Formula, Space group, System, Method, Result
Zr15C10N2O3, "P-1, no. 2", large pair separation, BLYP, density of states within about 0.4 eV of the Fermi level 0.308 states/eV per atom
HfRu3C, R-3m, -, GGA-PBEsol, density of states within about 0.4 eV of the Fermi level 0.326 states/eV per atom
InGa3N3As, "Cm, no. 8", -, r²SCAN, shortest distance between two atoms 1.978 Å
Hg2Zn3SeTe4, "R3m, no. 160", -, GGA-PBEsol, lowest optical phonon at the zone centre (negative if imaginary) 19.16 cm⁻¹
Sn5GeSe12, "C2, no. 5", -, GGA-PBEsol, volume 33.0 Å³ per atom
Rh2PtAl, "I-4m2, no. 119", -, r²SCAN, lattice constant a 3.861 Å; lattice constant c 7.547 Å
Y6Zn5Sn, "Immm, no. 71", "Sc_Y defect (next to 1 Sn, 6 Y and 7 Zn), 8.33% Sc-doped", HSE, density of states within about 0.4 eV of the Fermi level 0.545 states/eV per atom
SrCaO4, "C2, no. 5", "La_Ca defect, 1/9 substitution", r²SCAN+D4, net spin moment of the cell 1 μB; largest spin moment on one atom 0.521 μB